formula & space group & case & theory & remark & result \\
\hline
Se1 Te1 Ti1 & No. 187 & Nb_Ti (next to 6 Se), Nb doping level: 25% & rev-vdW-DF2 & - & density of states within about 0.4 eV of the Fermi energy 0.750 states/eV per atom \\
C2 Nb1 V1 & No. 166 & neutral vanadium antisite on the Nb site, 28-atom supercell, elemental reference states & PET-OMAD-S (machine-learned potential) & - & defect formation energy 0.2 eV \\
Al8 Mn4 Zr1 & No. 139 & - & PET-OMat-S (machine-learned potential) & - & E_f -0.4 eV/atom \\
C5 Hf4 Ti4 & No. 12 & - & PBEsol & - & E_f -0.8 eV/atom \\
Hg1 S2 Te2 Zn3 & No. 156 & - & Stillinger-Weber (force field) & - & B_0 80 GPa \\
N6 Ta1 W5 & No. 156 & O_N (site 1 of 6), O doping level: 16.7% & r²SCAN & - & cell length a 2.910 Å; cell parameter along the c axis 19.51 Å; doped-site bond distance d_avg, averaged over the 4 nearest neighbours 2.140 Å; change in cell volume per atom -0.309 % \\
alpha-CsCl & Pm-3m & neutral O interstitial, 32-atom cell, Cs-rich & SCAN & doubtful: it includes the strain energy of another functional's geometry & defect formation energy 1.2 eV \\
strontium orthotitanate & No. 71 & V_Ti⁰, biaxial ε_∥ = -0.75% on (100), 35 atoms/cell & PBEsol & - & total spin magnetic moment of the cell 4 μB; largest on-site spin moment 0.590 μB \\
Hf2 S3 Se1 & No. 156 & Sᵢ⁰, 24-atom supercell, elemental reference states & r2SCAN+D3(BJ)-ATM & - & defect formation energy 1.3 eV \\
Mo2 Ta1 W1 & No. 225 & - & PET-OMAD-S (machine-learned potential) & - & B_0 253 GPa \\
Na2 Nb1 O6 Ta1 & No. 146 & - & PBEsol & - & atomic volume 12 Å^3/atom \\
N4 Nb1 Ta1 Zr2 & No. 25 & - & r²SCAN & - & cell length a 3.065 Å; unit cell dimension b 5.533 Å; cell parameter along the c axis 5.331 Å \\
Zr4CN3 & Pmmm & - & PBEsol & - & density of states within about 0.4 eV of the Fermi energy 0.317 states/eV per atom \\
Au3 Cu2 Pd2 Si3 & No. 10 & - & RPBE & - & density of states within about 0.4 eV of the Fermi energy 0.349 states/eV per atom \\
Al2 As1 In1 P2 & No. 44 & (100) face, 4.0-Å-thick slab & PBE & doubtful: it includes the strain energy of another functional's geometry & surface energy 0.6 J/m2 \\
ZrTi2N3 & Immm & (001) surface, 9.3 Å film & PBEsol & - & density of states within about 0.2 eV of the Fermi energy 0.366 states/eV per atom \\